Calculated properties

crystal	system	functional	remark	energy of formation for charge state 0 [eV]
N-for-O substitution in amorphous In-Ga oxide with 2 In to every 1 Ga	at an O site originally bonded to Ga at 1.85 Å, In at 2.17 Å, In at 2.18 Å, Ga at 2.23 Å, Fermi level at the conduction band minimum, against ½N2 and ½O2	r2SCAN	a learned potential made the glass; not checked against measurements, and a related check on crystals missed; a single hole may be bound too weakly; one site in one model	4.69